Computed values

| Compound | Case | Method | Remark | Removal energy (at the easiest site found, with any ligands taken from the surface) [eV] |
|---|---|---|---|---|
| H-terminated Ge(111) (one H per top Ge atom) with 0.8 H per nm² replaced by Br | removal of one surface atom as GeBr(g), lateral cell area of 1.25 nm² | RPBE//r²SCAN+rVV10 | not checked against measurements; an upper bound | 3.47 |